DFT results

diffusion of the interstitial B in bulk NiAl by r2SCAN (remark: this method missed its lab check) => diffusion barrier 0.26 eV
diffusion of the Ni vacancy along the (101) twin boundary in MnP-type NiSi by RPBE (remark: not checked against measurements) => migration barrier along [010] 0.53 eV, migration barrier along [-101] 0.95 eV, minimum migration barrier over directions, relative to the bulk value -1.30 eV, migration barrier in the easiest direction minus the bulk's, plus the segregation energy -1.39 eV
AuAl2 in Fm-3m, Cr migration by the vacancy mechanism, on Al's site, paired with a vacancy of Al by RPBE on r2SCAN geometries (remark: not checked against measurements; activation energies built on it missed their lab check) => migration energy for three-dimensional diffusion 0.94 eV, E<sub>saddle</sub>,max (solute hops) − E<sub>min</sub> (solute–vacancy pair) 1.01 eV
diffusion of the pair of substitutional As and a vacancy on Si sites along the Σ3 (112)[1-10] symmetric tilt grain boundary in diamond-cubic Si, charge 0 by DD-PBE0 (remark: not checked against measurements) => migration barrier along [1-10] 1.90 eV, migration barrier along [11-1] 2.13 eV, minimum migration barrier over directions, relative to the bulk value 0.79 eV, migration barrier in the easiest direction minus the bulk's, plus the segregation energy 0.04 eV
hafnium orthosilicate in I4<sub>1</sub>/amd, gold diffusing interstitially, path: the lowest for long-range travel along one line, charge +1 by PBEsol (remark: not checked against measurements) => activation energy for migration 0.20 eV, ΔV<sub>m</sub> (> 0 if the migration barrier rises under compression) -0.4 Å³, ∂E<sub>m</sub>/∂ε<sub>biax</sub> in the (001) plane, tensile strain positive -9 meV/%, strain derivative of the migration barrier for uniaxial stress along [100] (tensile strain positive) -4 meV/%
molybdenum monocarbide in P-6m2, iridium diffusing interstitially by optB86b-vdW on r2SCAN geometries (remark: not checked against measurements) => migration barrier within the (001) plane 1.10 eV, E<sub>m</sub> (3D), upper bound 3.13 eV, solution energy at the highest saddle point, relative to bulk Ir 10.60 eV, energy of the true interstitial relative to the lowest-energy configuration, in which it occupies a host site 0.46 eV, activation energy for migration as a true interstitial, with no stop on a host atom's site 4.50 eV
diffusion of the interstitial F along the (211) twin boundary in C11b WSi2 by r2SCAN (remark: not checked against measurements; some host atoms leave their sites in the lowest form) => migration barrier along [1-20] 1.20 eV, migration barrier along [21-5] 1.20 eV, minimum migration barrier over directions, relative to the bulk value 0.88 eV, migration barrier in the easiest direction minus the bulk's, plus the segregation energy -2.23 eV
diffusion of the pair of substitutional Cl and a vacancy on Ru sites along the coincidence interface of RuAl(110) with O-terminated α-quartz SiO2(0001), coincidence-site match of 10:6 surface cells, θ = 0°, SiO<sub>2</sub> strain 1.1%, -1% by RPBE (remark: the same calculation in r2SCAN missed its lab check; an idealized interface; not relaxed in its magnetic state; a lower path may exist; the interface was relaxed in a higher electronic state) => migration barrier along [1-10] 3.45 eV, minimum migration barrier over directions, relative to the bulk value 1.30 eV, migration barrier in the easiest direction minus the bulk's, plus the segregation energy -5.69 eV
iridium monosilicide in Pnma, vacancy-mediated migration of silver, Si sublattice, paired with V_Si, lattice parameters b < a < c by PBEsol on r2SCAN geometries (remark: not checked against measurements; activation energies built on it missed their lab check) => migration energy along [010] 1.07 eV, E<sub>m</sub> (3D), upper bound 2.24 eV, E<sub>saddle</sub>,max (solute hops) − E<sub>min</sub> (solute–vacancy pair) 0.27 eV
ruthenium monoaluminide in Pm-3m, vacancy-mediated migration of yttrium, on the Al sublattice, in a pair with one Al vacancy by optB86b-vdW on r2SCAN geometries (remark: not checked against measurements; a structure wasn't relaxed in its final electronic state; an upper bound; activation energies built on it missed their lab check) => migration energy for three-dimensional diffusion 3.32 eV, E<sub>saddle</sub>,max (solute hops) − E<sub>min</sub> (solute–vacancy pair) 2.45 eV
niobium metal in Im-3m, vacancy-mediated migration of calcium, on the Nb sublattice, in a pair with one Nb vacancy by r2SCAN (remark: not checked against measurements) => migration energy for three-dimensional diffusion 0.97 eV, E<sub>saddle</sub>,max (solute hops) − E<sub>min</sub> (solute–vacancy pair) 0.02 eV, impurity–vacancy binding energy (positive if attractive) 1.03 eV
diffusion of C interstitials along the Σ3 (112) symmetric tilt boundary with [1-10] tilt axis in CsCl-type RhAl by r2SCAN (remark: not checked against measurements) => migration barrier along [1-10] 1.63 eV, migration barrier along [11-1] 1.69 eV, minimum migration barrier over directions, relative to the bulk value 1.06 eV, migration barrier in the easiest direction minus the bulk's, plus the segregation energy -0.98 eV
niobium mononitride in P-6m2, gallium diffusing interstitially by r2SCAN (remark: not checked against measurements) => migration barrier within the (001) plane 2.34 eV, E<sub>m</sub> (3D), upper bound 3.24 eV, solution energy at the highest saddle point, relative to bulk Ga 11.95 eV
diffusion of the interstitial C along the coincidence interface of tetragonal MoSi2(110) with N-terminated TiN(111), coincidence-site match of 4:9 surface cells, θ = 0.1°, TiN strain 0.9%, 0.6% by PBEsol (remark: the same calculation in r2SCAN missed its lab check; an idealized interface; some host atoms leave their sites in the lowest form) => migration barrier along [-111] 1.97 eV, migration barrier in the plane, perpendicular to [-111] 1.97 eV, minimum migration barrier over directions, relative to the bulk value 1.57 eV, migration barrier in the easiest direction minus the bulk's, plus the segregation energy -1.58 eV
titanium monocarbide in Fm-3m, rhodium diffusing interstitially by optB86b-vdW on r2SCAN geometries (remark: not checked against measurements) => migration energy for three-dimensional diffusion 1.69 eV, solution energy at the highest saddle point, relative to bulk Rh 8.54 eV, energy of the true interstitial relative to the lowest-energy configuration, in which it occupies a host site 1.66 eV, activation energy for migration as a true interstitial, with no stop on a host atom's site 0.44 eV
IrO2 in P42/mnm, Pd migration by the interstitial mechanism by optB86b-vdW on r2SCAN geometries (remark: not checked against measurements) => migration energy along [001] 0.12 eV, migration energy for three-dimensional diffusion 1.95 eV, solution energy at the highest saddle point, relative to bulk Pd 5.34 eV